crystal, space group, system, theory, remark, relative reduction in κ_ph (300 K) [%], defect-induced thermal resistivity at 300 K [m K/kW]
3C-SiC, F-43m, "Ca on Si's site, charge +1, 3 unpaired electrons, no free-carrier scattering, 1e20 defects/cm³", HSE06 (partly with r2SCAN force constants) + T-matrix and Boltzmann transport, "the same calculation in r2SCAN missed its lab check on dopants that give free carriers; the defect's scattering is probably a little low; leaves out scattering by the defect's spin or reorientation; may not be converged in the phonon mesh; from a small supercell, whose images affect the defect strongly", 70, 4.3
ZnInGaO4 (IGZO), R3m, "interstitial Mg atom (Mg_i), ordered model, charge +2, no free-carrier scattering, 1e20 defects/cm³, averaged over directions", HSE06 (partly with r2SCAN force constants) + T-matrix and Boltzmann transport, "the same calculation in r2SCAN missed its lab check on dopants that give free carriers; the defect's scattering is probably a little low; the real, disordered material conducts heat much less well; probably a little high, from the phonon mesh", 21, 11
C, Fd-3m, "Li on C's site, charge +1, 2 unpaired electrons, Li relaxed off the site, no free-carrier scattering, 1e20 defects/cm³", HSE06 (partly with r2SCAN force constants) + T-matrix and Boltzmann transport, "the same calculation in r2SCAN missed its lab check on dopants that give free carriers; leaves out scattering by the defect's spin or reorientation; from a small supercell, whose images affect the defect strongly; rough, as a distortion around the defect is nearly unstable", 73, 1.0
2H-aluminium nitride, -, "Zr substitutional on Al (ZrAl), charge +1, no free-carrier scattering, 1e20 defects/cm³, averaged over directions", PBEsol (partly with r2SCAN force constants) + T-matrix and Boltzmann transport, the same calculation in r2SCAN missed its lab check on dopants that give free carriers; the defect's scattering is probably a little low, 59, 4.6